First-principles data

## Bi4 Pb1 Te7 (P-3m1)
r2SCAN+rVV10 results
remark: without LO-TO splitting
ω_max(Γ): 145 1/cm

## FePtSbO6 (P-31c)
r2SCAN+U results
remark: without LO-TO splitting
ω_max(Γ): 695 1/cm

## Ba4Nb3O12 (P63mc)
r²SCAN results
remark: has imaginary modes; without LO-TO splitting
ω_max(Γ): 821 1/cm

## BaAlGeF (P4/nmm)
r²SCAN results
remark: without LO-TO splitting
ω_max(Γ): 334 1/cm